Simulation summary

Calculations on Fe₃B₇O₁₄ (#9) with r²SCAN+U yield an occupation n_3d per Fe atom of 6.0, an occupied Fe 3d band center relative to the valence band maximum of -4.34 eV, an occupation n_2p per B atom of 1.1, an occupied B 2p band center relative to the valence band maximum of -7.27 eV, an occupation n_2p per O atom of 5.0 and an occupied O 2p band center relative to the valence band maximum of -4.95 eV.
Calculations on CoPd₂Te₆ (#12) with r²SCAN+rVV10 yield a width of the hyperbolic region of 0.00 eV and an interband ε2 averaged over 800–2500 nm of 47.
With r²SCAN+rVV10, we obtain for SnCl4 (P21/c) an E_hull of 0.0 meV/atom, an E_coh of 2.93 eV per atom, a density ρ of 2.90 g/cm^3 and a formation energy per atom including spin-orbit coupling of -1.180 eV per atom.
Calculations on V₅Ga₄ (#139) with r²SCAN yield an absorption cross section per unit volume of a small sphere in water from 400 to 700 nm of 9.2 μm²/μm³ and an absorption cross section per unit volume of a small sphere in water from 700 to 1350 nm of 3.1 μm²/μm³.